First-principles data

| formula | system | theory | remark | ΔE_ads of the pre-reaction complex (negative when bound) [eV] |
|---|---|---|---|---|
| SiO2(101) (α-cristobalite, 4.9 single silanols/nm²) | reaction O-AlMe(OH)* + H2O → O-Al(OH)2* + CH4 (co-reactant's ligand exchange; following O-H* + AlMe3 → O-AlMe2* + CH4 and then O-AlMe2* + H2O → O-AlMe(OH)* + CH4; the grafted Al is bonded to one O and one OH of the surface), 1.63 nm² cell | r2SCAN+rVV10 | not checked against measurements; includes a rearrangement of the surface | -1.12 |